{"compound": "glassy Ti₀.₄₆Nb₀.₃₂Ta₀.₂₂O₂.₂₇", "method": "r2SCAN+rVV10", "remark": "a learned potential made the glass", "harmonic heat capacity (100 K) [J/(g K)]": 0.184, "harmonic heat capacity (150 K) [J/(g K)]": 0.284, "harmonic heat capacity (200 K) [J/(g K)]": 0.363, "harmonic heat capacity (250 K) [J/(g K)]": 0.423, "harmonic heat capacity (300 K) [J/(g K)]": 0.467, "harmonic heat capacity (400 K) [J/(g K)]": 0.525}